At the HSE06 level, BaCaPdGa [R3m] (remark: doubtful) shows a ⟨vF⟩ of 3.230 10⁵ m/s.

According to HISS, ZrPtCoAl [F4̄3m, cubic] (remark: not the ground state; without LO-TO splitting) has a maximum zone-center phonon frequency (no LO-TO splitting) of 271 cm⁻¹.

At the HISS level, Hf₂SnS₂Se₄ [P3m1, trigonal] (-1.5% equibiaxial strain in (0001)) shows a theoretical minimum direct energy gap of 2.285 eV.

At the LDA level, Mg₆Ag₂Pd [P3̄m1, trigonal] (with the lattice vectors of Mg₆Rh₂Pd) shows an electronic DOS in a window of about ±0.2 eV centered on the Fermi energy of 0.283 states/eV per atom.